Calculated properties

* a shorted capacitor of polar (Pca21) Hf0.5Zr0.5O2 (111) between Ir(111) electrodes, 6 cation planes thick, ordered alloy, fcc Ir strained to fit the film, abrupt single-domain model, polarization counted from cubic fluorite, with 1/2 H added for each outermost cation at its top interface, polarized away from the top interface: r2SCAN+rVV10 (remark: not checked against measurements) electric field in the film perpendicular to the interfaces (positive in the polarisation direction) 0.5 MV/cm
* reaction Ir(C2H4)2(acac)* → Ir(C2H4)2* + acac* on Ir(211) precovered with 7.7 CO per nm², 1.82 nm² cell, acac: acetylacetonate: r2SCAN+rVV10//rev-vdW-DF2 (remark: the same calculation in rev-vdW-DF2 missed its lab check on clean surfaces' barriers; the barrier may be too high, as the path starts above the reactants' lowest state; DFT didn't follow the whole path; it binds differently on the clean surface) change in transition-state energy from the clean surface, with both energies relative to the gas 2.56 eV
* dissociation of adsorbed SiH₃Cl into SiH₃* and Cl* on the Ni/Si-terminated (111) surface of NiSi at a Cl precoverage of 6.9 nm⁻², surface cell area 1.16 nm²: harmonic transition-state theory on optB88-vdW//rev-vdW-DF2 (remark: the same calculation in rev-vdW-DF2 missed its lab check on clean surfaces' barriers; the surface itself rearranges; the layer rearranges into a higher form than its reference, and a lower one may exist; DFT didn't follow the whole path) log10 of the forward rate coefficient in s⁻¹ at 200 °C -8.6, log10 of the forward rate coefficient in s⁻¹ at 300 °C -5.4, log10 of the forward rate coefficient in s⁻¹ at 400 °C -3.1, log10 of the reactive sticking coefficient at 300 °C, neglecting site blocking by the layer -17.1
* amorphous Ga-Zn oxide (Ga:Zn = 5:1), Ga atom (bonded to 5 O; 3.92 Å from the defect) at an O vacancy holding two H (charge +2; as one H on metal and a hydroxyl; the missing O was bonded to 3 Ga; nearest metals Ga at 1.9 Å, Ga at 2.0 Å, Ga at 2.1 Å, Zn at 3.0 Å and Ga at 3.1 Å): LAK on r2SCAN geometries (remark: such values missed their lab check; a learned potential made the glass) C_Q (e²qQ/h) of ⁷¹Ga -17.2 MHz
* reaction TiCpCl3(g) + 7/2 SiH3N(CH3)2(g) → TiSi2(s) + CpH(g) + 7/2 CH3NCH2(g) + 3/2 SiCl2(g) + 13/2 H2(g): rev-vdW-DF2 (remark: this method missed its lab check, putting depositions too far uphill) ΔE_elec of reaction 7.68 eV, free energy change of the reaction at 200 °C, 1 bar of each gas 1.91 eV, free energy change of the reaction at 300 °C, 1 bar of each gas 0.89 eV, free energy change of the reaction at 400 °C, 1 bar of each gas -0.13 eV
* o-hafnia (No. 29), Ti–H complex (Ti_Hf–Hᵢ), charge 0, spin 1/2, about C1 symmetry, nucleus: Ti with 7 O at 2.08 to 2.34 Å and 1 H at 2.30 Å, part of the defect and with the most spin: DD-PBE0 on HSE06 geometries (remark: transition-metal guests' couplings missed their lab check; much of the isotropic part may be the PAW potential's error; the electron may be partly the host's own; the orbital term is left out, and may be large) ⁴⁷Ti isotropic hyperfine coupling constant 44.0 MHz
* α-Ga₂O₃ (R-3c) doped with Sn on 1.56% of the Ga sites (6.5×10²⁰ cm⁻³), periodic dopants in charge state q = 0, undoped lattice parameters from r2SCAN, w/o SOC: TASK on r2SCAN geometries (remark: not checked against measurements) free-electron density normalized to the dopant density (n/N_dop) 1
* sapphire (aluminum oxide), Zr–Zr complex (Zr_Al–Zr_Al), charge 0, atom: O with 2 Al at 1.83 Å and 2 Zr at 2.17 Å, 2.2 Å from the defect: r2SCAN ΔSCF (remark: such values missed their lab check; the ground state's spin is unsure) O 1s binding energy shift with respect to the pristine bulk -0.43 eV, initial-state term of ΔE_B(O 1s) (defective minus perfect crystal) -0.05 eV, final-state contribution to the O 1s core-level shift relative to the perfect crystal -0.38 eV